Simulation summary

compound  functional  result
InOCl/SnS vdW heterojunction  r2SCAN+rVV10 with HSE06 band edges  conduction band step from SnS to InOCl -1.45 eV
WTe₂/WSTe vdW heterojunction  r2SCAN+rVV10 with HSE06 band edges  conduction band step from WSTe to WTe₂ -0.585 eV
WTeSe on Mo0.5W0.5S2  r2SCAN+rVV10 with HSE06 band edges  conduction band step from Mo₀.₅W₀.₅S₂ to WTeSe 0.107 eV
antimonene/HfSe₂ vdW heterojunction  r2SCAN+rVV10 with HSE06 band edges  conduction band step from HfSe₂ to antimonene 1.22 eV
BN/GaSe vdW heterojunction  r2SCAN+rVV10 with HSE06 band edges  conduction band step from GaSe to BN 2.30 eV
InOBr/GeSe vdW heterojunction  r2SCAN+rVV10 with HSE06 band edges  conduction band step from GeSe to InOBr -1.12 eV
SnO/MgAl₂Se₄ vdW heterojunction  r2SCAN+rVV10 with HSE06 band edges  conduction band step from MgAl₂Se₄ to SnO 1.13 eV
InOCl/GeS vdW heterojunction  r2SCAN+rVV10 with HSE06 band edges  conduction band step from GeS to InOCl -1.35 eV